First-principles data

With r2SCAN+rVV10, we obtain for YPt3 (100)/KNO3 (11-20) a shortest nearest-neighbor distance across the interface of 2.35 Å and an interface dipole potential step ΔV of 0.77 eV.
Calculations on a solid solution of tellurium in ruthenium at a temperature of 400 K with r²SCAN yield an intergranular segregation free energy of -0.981 eV, a segregation energy at the most favourable site of -1.306 eV and a change in crystal volume due to one solute atom of 6.179 Å^3.
Calculations on the GaN/a-Si0.8Ti0.2O2 interface with r2SCAN with hybrid band edges (remark: a learned potential made the glass) yield a VBO (barrier for holes) of 2.388 eV.
With a dielectric-dependent hybrid with spin–orbit coupling, we obtain for β-Al1.5In0.25Ga0.25O3/β-Al0.75Ga1.25O3 on β-Al0.75Ga1.25O3(001) a CBM of β-Al0.75Ga1.25O3 relative to β-Al1.5In0.25Ga0.25O3 of -0.221 eV, a calculated band gap of β-Al1.5In0.25Ga0.25O3 of 6.343 eV and a calculated band gap of β-Al0.75Ga1.25O3 of 5.937 eV.
With HSE, we obtain for TiN(111)/GaN(10-10) interface with Si substituted for Ga (sheet concentration of 3.03×10¹⁴ atoms/cm²) (remark: another sort of site lies lower; a lone dopant may differ; an idealized interface; the same calculation in r2SCAN failed its lab check on Si and Ge) an electron barrier change due to interface doping, ΦBn(doped) − ΦBn(clean) of -0.27 eV.
With a dielectric-dependent hybrid with spin–orbit coupling, we obtain for BiGa0.75Sc0.25O3/SrTiO3 on BiGa0.75Sc0.25O3(001) a VBM of BiGa0.75Sc0.25O3 relative to SrTiO3 of 0.676 eV, a calculated band gap of BiGa0.75Sc0.25O3 of 3.271 eV and a calculated band gap of SrTiO3 of 3.441 eV.
Calculations on Im-3m K(110) on P3221 SiO2(10-10) with r2SCAN+rVV10 with HSE06 band edges (remark: this method failed a lab check: a barrier's change between two metals on one substrate) yield a φBn of 3.13 eV and a φBp of 4.74 eV.
With r2SCAN+rVV10 with HSE06 band edges, we obtain for Cmcm NiB(010) on R-3c LaAlO3(11-20) (remark: this method failed a lab check: a barrier's change between two metals on one substrate) a φBn of 1.83 eV and a φBp of 3.42 eV.